aqueous H2SO5 oxidation of the Si-C bond in a SiF3-CH3 cluster representing low-k SiCOH, nonconcerted oxidation, 3 additional explicit H₂O, 1 M preformed etchant complex by ωB97M-V/C-PCM//B3LYP-D4 (remark: this method missed its lab check; probably too high, as this functional overestimates saddles with a long O-O bond) → Gibbs energy of the second transition state relative to the separated reactants (C-O forms, Si-C breaks, O-O breaks and H transfer, 25 °C) 180.5 kJ/mol
gas-phase reaction Bi(OEt)3 + NH3 → Bi(NH2)(OEt)2 + EtOH by transition-state theory on ωB97M-V//PBE0-D3(BJ) (remark: not checked against measurements; the saddle lies below the separated products; the barrier from the reactants' complex may be much higher) → log10 of the rate per molecule in s⁻¹ under 100 Pa of the co-reactant (200 °C) -2.4, log10 of the rate per molecule in s⁻¹ under 100 Pa of the co-reactant (300 °C) -1.7, log10 of the rate per molecule in s⁻¹ under 100 Pa of the co-reactant (400 °C) -1.1
bare Ru(0001) slab, tricarbonyl(1,3-cyclohexadiene)ruthenium adsorbed on a full inhibitor layer of (dimethylamino)trimethylsilane (bound by SiMe3(NMe2) → SiC5H14N* + ½ H2; 1.9 per nm²), less one molecule per cell,, at a gas pressure of 10 Pa, in a 1.57 nm² simulation cell by transition-state theory on optB88-vdW//r2SCAN+rVV10 (remark: not checked against measurements; the inhibitors move aside, over an unknown barrier; with estimated vibrations) → log10 of the equilibrium fractional coverage by the intact molecule, ignoring reactions (250 °C) 0.0
Al(CH3)2F adsorbed on Al/Rh-terminated RhAl(110) by detailed balance with unit sticking on RPBE//rev-vdW-DF2 (remark: the same calculation in rev-vdW-DF2 missed its lab check on binding energies) → log10 of the desorption rate constant in s⁻¹ (200 °C) 11.3, log10 of the desorption rate constant in s⁻¹ (300 °C) 12.5, log10 of the desorption rate constant in s⁻¹ (400 °C) 13.3
gaseous Mo(OAc)2⁻, sextet, anion of: bis(acetato)molybdenum by ωB97M-V//ωB97X-D3(BJ) (remark: the doublet is spin-contaminated, so the true gap may differ much; a ground state's spin is unsure) → electronic energy of the doublet relative to the sextet 0.62 eV
bare W(110) slab, reaction Mo(CO)6 → Mo(CO)5* + CO* at a full inhibitor layer of pyrrole (bound by pyrrole → C4H4N* + ½ H2; 4.7 per nm²), A = 1.48 nm² per cell by r2SCAN+rVV10 (remark: not checked against measurements; an unconfirmed saddle; the inhibitors move aside, over an unknown barrier) → transition-state energy (relative to the separated reactants) 1.04 eV, activation barrier (from the adsorbed state) 1.72 eV, shift of the transition-state energy by the inhibitor (inhibited less uninhibited surface, each at its best site) 6.64 eV
the gas-phase reaction MgCp2(NMe3) → MgCp2 + NMe3 by ωB97M(2)//PBE0-D3(BJ) (remark: not checked against measurements) → bond dissociation enthalpy at 298 K 20.0 kJ/mol
ζ-Nb2O5, F-on-O substitution (F_O), site 8f, 2 × Nb, mean distance 1.94 Å, growth optimized for incorporation, Δμ(F) = -3.88 eV, Δμ(O) = -3.19 eV vs. elemental references by r2SCAN with HSE06 band edges (remark: not checked against measurements) → formation energy with Fermi level at valence band top (charge +1) -3.27 eV, formation energy with Fermi level in mid gap -1.24 eV
Ni, migration of the Cu_Ni–V_Ni pair, path: the lowest for long-range travel by RPBE (remark: a rival form or path lies close; this method missed its lab check) → migration volume (positive if pressure raises the barrier) 1.9 Å³, slope of the migration barrier with tensile biaxial strain in the (111) plane (minimum over orientations) -31 meV/%, slope of the migration barrier with tensile biaxial strain in the (111) plane (maximum over orientations) -28 meV/%, slope of the migration barrier with tensile strain under uniaxial stress along [100] (minimum over orientations) -76 meV/%, slope of the migration barrier with tensile strain under uniaxial stress along [100] (maximum over orientations) 33 meV/%
amorphous InGaZnO4, Ga atom (bonded to 4 O; 3.10 Å from the defect) at an O vacancy (charge +2; the missing O was bonded to 1 Ga and 3 Zn; nearest metals Zn at 2.1 Å, Zn at 2.1 Å, Ga at 2.1 Å, Zn at 2.3 Å and Ga at 3.1 Å) by HSE06 on r2SCAN geometries (remark: such values missed their lab check; a learned potential made the glass) → quadrupole coupling C_Q of ⁷¹Ga 14.4 MHz
CuAu-I ordered In0.5Ga0.5As in No. 115, Ga vacancy (V_Ga), total magnetic moment 1 μB for q = -2 and 0 μB for q = -3 by hybrid DFT (HSE06) (remark: such energies were too low in their lab check) → vertical photoionization energy (electron release from charge -3) 0.19 eV, vertical emission energy if radiative (hole capture at charge -3) 0.44 eV
amorphous Ga-Zn mixed oxide with a molar Ga-to-Zn ratio of 1:5, O atom (bonded to 1 Ga and 3 Zn; 2.85 Å from the defect) at interstitial H (charge -1; as a hydroxyl; nearest metals Zn at 2.2 Å, Ga at 2.3 Å, Zn at 2.5 Å, Zn at 2.6 Å and Zn at 2.7 Å) by DFT (r2SCAN) (remark: such values missed their lab check; a learned potential made the glass; metals trap two of the electrons, and in HSE06 such forms are almost never as stable as charge +1; includes a lasting rearrangement of the glass; the sign means little, as η is near 1) → quadrupole coupling C_Q of ¹⁷O 2.83 MHz, field-gradient asymmetry η 0.93
the gas-phase ligand exchange Ti(N(CH3)2)3Cp + BH3 → TiH(N(CH3)2)2Cp + BH2N(CH3)2 by ωB97M-V//ωB97X-D3(BJ) → Eckart tunneling factor at the highest transition state (100 °C) 1, Eckart tunneling factor at the highest transition state (200 °C) 1, Eckart tunneling factor at the highest transition state (300 °C) 1, Eckart tunneling factor at the highest transition state (400 °C) 1
monoclinic P21/c Hf0.5Zr0.5O2 co-doped with Ga (12.5%) and Nb (12.5%) on the cation sublattice, stress-free, Hf12Zr12Ga4Nb4O64 SQS supercell, one configuration by DFT (PBEsol) (remark: not checked against measurements) → mean optical permittivity 5.33
α-Al2O3, C-on-Al substitution (C_Al), charge state 0, 1 unpaired spin, C displaced from the lattice site, defect density 1e20 cm⁻³ by HSE06 (partly with r2SCAN force constants) + T-matrix and Boltzmann transport (remark: the same calculation in r2SCAN missed its lab check; leaves out scattering by the defect's spin or reorientation) → mean phonon-defect scattering rate from the force-constant change alone (2 THz) 0.56 ns⁻¹, mean phonon-defect scattering rate from the force-constant change alone (3 THz) 3.0 ns⁻¹, mean phonon-defect scattering rate from the force-constant change alone (4 THz) 11 ns⁻¹, mean phonon-defect scattering rate from the force-constant change alone (6 THz) 110 ns⁻¹, mean phonon-defect scattering rate from the force-constant change alone (8 THz) 150 ns⁻¹, mean phonon-defect scattering rate from the force-constant change alone (12 THz) 180 ns⁻¹
magnesium and tin co-doped AlN, rocksalt phase, at 4.17% and 4.17% of the cation sites, respectively, stress-free, Al44Mg2Sn2N48 SQS supercell, one configuration by r2SCAN+rVV10 (remark: not checked against measurements) → lattice constant a 4.074 Å
N_O in amorphous In-Ga-Zn-O (In:Ga:Zn = 10:1:1), -1 charge state, nitride N coordinated by one Ga (1.83 Å) and three In (2.14, 2.17, 2.20 Å) by DFT (r2SCAN) (remark: a learned potential made the glass) → highest harmonic wavenumber of the defect's atoms, with the host held 775 cm-1, Bader charge of that N -1.57 e
tetragonal P42/nmc ZrO2 with Gd and Nb substituting 3.12% and 3.12% of the cations, respectively, stress-free, Zr30GdNbO64 SQS supercell, one configuration by DFT (r2SCAN) (remark: not checked against measurements) → mean optical permittivity 5.08
gas-phase ion-pair formation e⁻ + Ni(CO)3(SMe2) → Ni(CO)2(SMe2)⁻ + CO⁺ + e⁻ by ωB97M-V//ωB97X-D3(BJ) (remark: not checked against measurements; the double hybrid and the other functionals disagree) → thermochemical threshold energy at 0 K 15.11 eV
monoclinic P21/c Hf0.25Zr0.75O2 with uncompensated V_O on 3.12% of the O sites, stress-free, Zr24Hf8O62 SQS supercell, one configuration by DFT (LDA) (remark: not checked against measurements) → shortest edge of the pseudocubic cell 5.071 Å, middle edge of the pseudocubic cell 5.172 Å, longest edge of the pseudocubic cell 5.221 Å
SiH3OC(CH3)(CHC(CH3)(O))* → acac* + SiH3* on the Si-terminated PtSi(011) surface (b < a < c), acac: acetylacetonate by RPBE//rev-vdW-DF2 (remark: the saddle is mainly another motion than the bond's breaking) → energy of the transition state relative to the gas-phase reactant -0.14 eV
amorphous oxide with a metal composition of In:Ga:Zn = 1:1:4, In atom (neighbours O at 2.16, 2.16, 2.20, 2.22, 2.23 and 2.31 Å; nearest metal Zn at 3.05 Å; 5.56 Å from the defect) at an O vacancy (charge +1; the missing O was bonded to 4 Zn; nearest metals Zn at 2.0 Å, Zn at 2.1 Å, Zn at 2.2 Å, Zn at 3.2 Å and Zn at 3.3 Å) by HSE06 on r2SCAN geometries (remark: a learned potential made the glass; this form is never the stable one in HSE06) → net s spin on the atom (in its PAW sphere) 0.003 electrons, net p spin on the atom (in its PAW sphere) 0.001 electrons, net d spin on the atom (in its PAW sphere) 0.001 electrons
W(110)/m-HfO2(010)/W(110) stack with an interstitial O, interface 2, 1.6 Å from the electrode's surface plane, 9.4×10¹³ /cm² by DFT (r2SCAN) (remark: one site in one model; only its sign was checked against measurements) → shift of the electron barrier (positive if the effective work function rises) 0.06 eV
bare Cu(111) slab, reaction Si(nPr)Cl3 → SiC3H7Cl2* + Cl* (Si(nPr)Cl3 = trichloro(propyl)silane), A = 0.88 nm² per cell by optB88-vdW//r2SCAN+rVV10 (remark: not checked against measurements) → reaction energy (from the separated reactants to the adsorbed products) -1.04 eV
hydrogen-passivated silicon (111) surface outside the reaction site, reaction Br* + H* → HBr(g) (recombinative desorption) at two neighbouring top atoms (Si-Br and Ge-H), A = 1.15 nm² per surface cell by transition-state theory on r2SCAN+rVV10 (remark: this method missed its lab check on barriers; a state with two lone dangling bonds may have a lower, spin-polarized form; the products lie above the transition state; the saddle may be that of another motion) → log10 of the rate constant of crossing the barrier in s⁻¹ (400 °C) -6.1, log10 of the rate constant of crossing the barrier in s⁻¹ (600 °C) -1.4, log10 of the rate constant of crossing the barrier in s⁻¹ (800 °C) 1.5, log10 of the rate constant of crossing the barrier in s⁻¹ (1000 °C) 3.5
t-Hf0.5Zr0.5O2 (space group P42/nmc) co-doped with 6.25% Y and 6.25% Sc on cation sites plus 3.12% compensating V_O per O site, stress-free, Hf14Zr14Y2Sc2O62 SQS supercell, one configuration by HSE06 on r2SCAN+rVV10 geometries (remark: not checked against measurements) → theoretical band gap (counting any defect levels) 5.68 eV
wurtzite-structure (B4) CoO(0001) with 5.7 bridging OH per nm², standing in for the native oxide of cobalt, reaction HfCl4 → HfCl3* + Cl* at a full inhibitor layer of butanethiol (bound by BuSH + OH* → C4H9S* + H2O; 5.7 per nm²), at a gas pressure of 10 Pa, in a 1.40 nm² simulation cell by transition-state theory on optB88-vdW//r2SCAN+rVV10 (remark: not checked against measurements; a structure isn't fully relaxed; from a constrained structure, not a true saddle; the final products' energy is unknown; this method nearly closes the oxide's gap; with estimated vibrations) → log10 of the net rate per site in s⁻¹, ignoring competing reactions (150 °C) -36.9, log10 of the net rate per site in s⁻¹, ignoring competing reactions (250 °C) -30.0, log10 of the net rate per site in s⁻¹, ignoring competing reactions (350 °C) -25.3
hydroxyl-terminated bixbyite Y2O3(111) with 3.1 bridging OH groups per square nanometer, surface Y atom (bonded to 6 O, and to Cl of the adsorbate; 1.2 Å below the adsorbate-free surface's top heavy atom) beside the adsorbed product of the step O-H* + HfCl4 → O-HfCl3* + HCl, surface coverage 0.52 nm⁻² by PBEsol ΔSCF on r2SCAN+rVV10 geometries (remark: its lab check passed, but had no case like this; its calibration, in a metal, may not carry over; the product may have lower forms; less sure for a transition metal in a compound) → core-level Y 3d5/2 binding energy (from the vacuum level of the adsorbate-free surface, calibrated to one measured line) 160.54 eV
[Ti(OH)(H2O)5]3+ = [TiO(H2O)5]2+ + H+ (aqueous) by r2SCAN-D4/SMD//B3LYP-D4 with no outer waters and a literature proton hydration energy (remark: the same calculation in ωB97M-V/SMD missed its lab check; the method's mean absolute error on like measurements is 4.0 log units) → pKa at 25 °C -15.2
amorphous LaAlO3, reaction La-O + NH3 → La-NH2 + H-O of one molecule with one La-O bond, at one 2.28 Å bond picked for a low transition state, with the attacked La bonded to 6 O, and the leaving O to 3 La at angles of 103° and 114° to the bond, in the product by r2SCAN+rVV10 (remark: a learned potential made the glass; other bonds change too; the attacked bond doesn't fully break) → distance from the attacked La to the leaving O 2.49 Å, distance from the attacked La to the molecule's N 2.65 Å, distance from the molecule's N to the transferred H 2.45 Å, distance from the leaving O to the transferred H 0.97 Å
a-SiOₓ (x = 1.75, Si40O70 model), reaction Si-O + NH3 → Si-NH2 + H-O of one molecule with one Si-O bond, a single typical 1.61 Å bond between the attacked Si (bound to 4 O) and the leaving O (bound to 2 Si, bond angle 142°) by r2SCAN+rVV10 (remark: not checked against measurements; the glass is a bond-switching model; other bonds change too) → energy of the molecule beside the bond before it reacts (relative to the free gas and the empty glass) -0.53 eV
Si(100)-(2×1):H,OH with one of each on every dimer and all OH along the same edge of the row, C atom (in C9H24HfN3; bonded to 3 H and N; one of 3 alike) of the adsorbed product of the step O-H* + Hf(NEtMe)4 → O-Hf(NEtMe)3* + HNEtMe, surface coverage 0.85 nm⁻² by r2SCAN on r2SCAN+rVV10 geometries (remark: the product may have lower forms) → Bader charge of C (ground state) 0.39 e, Bader charge of C (with the core hole, counting its charge) -0.73 e, adsorbate's gain of Bader electrons with the core hole (which overstates the charge transfer) 0.12, range of the initial-state C 1s shifts over the like atoms (highest less lowest) 0.06 eV